DFT results

At the harmonic transition-state theory on RPBE//rev-vdW-DF2 level, the reaction Mo(N(CH3)2)2* + O* → Mo(CH3NCH2)(N(CH3)2)* + OH* on Mo(321) shows a log10 of the forward rate constant in s⁻¹ (200 °C, per site at unit coverages) of 1.8, a log10 of the forward rate constant in s⁻¹ (300 °C, per site at unit coverages) of 3.6, a log10 of the forward rate constant in s⁻¹ (400 °C, per site at unit coverages) of 5.0 and a log10 of the backward rate constant in s⁻¹ (300 °C, per site at unit coverages) of 1.7. At the harmonic transition-state theory on RPBE//rev-vdW-DF2 level, the reaction Ru(acac)* + H* → Ru* + Hacac* on Ru(0001) (Hacac: acetylacetone (enol), acac: acetylacetonate) shows a log10 of the forward rate constant in s⁻¹ (200 °C, per site at unit coverages) of -11.5, a log10 of the forward rate constant in s⁻¹ (300 °C, per site at unit coverages) of -7.1, a log10 of the forward rate constant in s⁻¹ (400 °C, per site at unit coverages) of -4.1 and a log10 of the backward rate constant in s⁻¹ (300 °C, per site at unit coverages) of 5.7. At the harmonic transition-state theory on r²SCAN+rVV10//rev-vdW-DF2 level, the reaction NiCp2* → Ni(Cp)* + (Cp)* on Ni/Si-terminated NiSi(111) precovered with 2.6 Si per nm² (in-plane cell area 1.54 nm²) (remark: the same calculation in rev-vdW-DF2 missed its lab check on clean surfaces' barriers; the path may rise further; only an estimate, as no saddle converged; may be too fast, as any rise to the separated fragments isn't counted) shows a log10 of the forward rate constant in s⁻¹ (200 °C) of -0.7, a log10 of the forward rate constant in s⁻¹ (300 °C) of 1.7, a log10 of the forward rate constant in s⁻¹ (400 °C) of 3.5 and a log10 of the reaction probability per collision from the gas (300 °C) of -4.6. According to harmonic transition-state theory on RPBE//rev-vdW-DF2, the decomposition of surface-bound CH2C to surface-bound CHC and hydrogen adatom on Ir(111) has a log10 of the forward rate constant in s⁻¹ (200 °C) of -1.3, a log10 of the forward rate constant in s⁻¹ (300 °C) of 1.3, a log10 of the forward rate constant in s⁻¹ (400 °C) of 3.1 and a log10 of the backward rate constant in s⁻¹ (300 °C, per site at unit coverages) of 6.1. At the harmonic transition-state theory on r²SCAN+rVV10//rev-vdW-DF2 level, the reaction Cu(dmap)2* → Cu(dmap)* + dmap* on Al-terminated θ-CuAl2(001) precovered with 1.1 dmap per nm² (1.83 nm² cell, dmap: 1-dimethylamino-2-propoxide) (remark: the same calculation in rev-vdW-DF2 missed its lab check on clean surfaces' barriers; the surface itself rearranges; may be too fast, as any rise to the separated fragments isn't counted) shows a log10 of the forward rate constant in s⁻¹ (200 °C) of 10.0, a log10 of the forward rate constant in s⁻¹ (300 °C) of 10.4, a log10 of the forward rate constant in s⁻¹ (400 °C) of 10.7 and a log10 of the reaction probability per collision from the gas (300 °C, if the layer doesn't block it) of 0.0. At the harmonic transition-state theory on RPBE//rev-vdW-DF2 level, the splitting of surface-bound AlCl into adsorbed aluminum and chlorine atoms on Rh(111) shows a log10 of the forward rate constant in s⁻¹ (200 °C) of -2.2, a log10 of the forward rate constant in s⁻¹ (300 °C) of 0.3, a log10 of the forward rate constant in s⁻¹ (400 °C) of 2.1, a log10 of the backward rate constant in s⁻¹ (300 °C, per site at unit coverages) of 10.1 and a log10 of the reaction probability per collision from the gas (300 °C) of 0.0. At the harmonic transition-state theory on r²SCAN+rVV10//rev-vdW-DF2 level, CNH2* → CNH* + H* on the Al-terminated Al3Ta(110) surface (remark: the same calculation in rev-vdW-DF2 missed its lab check on barriers) shows a log10 of the forward rate constant in s⁻¹ (200 °C) of 1.5, a log10 of the forward rate constant in s⁻¹ (300 °C) of 3.6 and a log10 of the forward rate constant in s⁻¹ (400 °C) of 5.1. At the harmonic transition-state theory on r²SCAN+rVV10//rev-vdW-DF2 level, the reaction Ti(C6H6)2* → Ti(cyclo[CCHCHCHCHCH])(C6H6)* + H* on Si-terminated C54-TiSi2(111) (remark: the same calculation in rev-vdW-DF2 missed its lab check on barriers) shows a log10 of the forward rate constant in s⁻¹ (200 °C) of 7.5, a log10 of the forward rate constant in s⁻¹ (300 °C) of 8.3, a log10 of the forward rate constant in s⁻¹ (400 °C) of 9.0, a log10 of the backward rate constant in s⁻¹ (300 °C, per site at unit coverages) of 3.4 and a log10 of the reaction probability per collision from the gas (300 °C) of -0.1. According to harmonic transition-state theory on optB88-vdW//rev-vdW-DF2, amidinate ligand loss from Al(N(CH3)2)(Me-amd)* to give Al(N(CH3)2)* and Me-amd* on Al/Rh-terminated RhAl(110) (Me-amd: N,N'-dimethylacetamidinate) (remark: the same calculation in rev-vdW-DF2 missed its lab check on barriers) has a log10 of the forward rate constant in s⁻¹ (200 °C) of -0.3, a log10 of the forward rate constant in s⁻¹ (300 °C) of 1.9, a log10 of the forward rate constant in s⁻¹ (400 °C) of 3.5 and a log10 of the backward rate constant in s⁻¹ (300 °C, per site at unit coverages) of 7.7.